DFT results

Compound  Symmetry  Case  Method  Result
ordered Mg$_{0.6}$Cd$_{0.4}$O  C2/m, no. 12  cell parameters taken from Mg$_3$Zn$_2$O$_5$  r²SCAN  mean nearest-neighbor separation 2.062 Å; average Cd-site bond length (6 nearest neighbors) 2.212 Å
ditantalum silicide  I4/mcm, no. 140  +2.4% strain along the [100] axis, no transverse cell relaxation  r²SCAN  mean nearest-neighbor separation 2.609 Å; min. Si–1NN distance 2.522 Å; maximum distance from Si to its first-shell neighbors 2.656 Å
CdO2  Pa-3  on the lattice of ZnO2  r²SCAN  mean nearest-neighbor separation 1.649 Å; average Cd-site bond length (6 nearest neighbors) 2.108 Å
Na4RaP2  R-3m  -3% uniaxial strain along [1-100], other dimensions held  HSE06  mean nearest-neighbor separation 2.921 Å; min. Ra–1NN distance 3.490 Å; maximum distance from Ra to its first-shell neighbors 3.679 Å
Co$_2$FeSb  I4/mmm, no. 139  (001) biaxial strain, ε$_∥$ = -1.5%, ε$_⊥$ = 0  PBEsol  mean nearest-neighbor separation 2.541 Å; min. Fe–1NN distance 2.541 Å; maximum distance from Fe to its first-shell neighbors 2.711 Å
baddeleyite-type TiO2  P21/c  +3% biaxial strain in the (001) plane, other dimensions held  PBEsol  mean nearest-neighbor separation 1.909 Å; min. O–1NN distance 1.876 Å; maximum distance from O to its first-shell neighbors 2.380 Å
Rb2ZrCl4Br2  I4/mmm  on the lattice of Rb2TiCl4Br2  r²SCAN  mean nearest-neighbor separation 2.754 Å; average Zr-site bond length (6 nearest neighbors) 2.517 Å
Nb$_2$WTaC$_4$  Pmm2, no. 25  cell parameters taken from TaWMo$_2$C$_4$  r²SCAN  mean nearest-neighbor separation 2.185 Å; average Nb-site bond length (6 nearest neighbors) 2.231 Å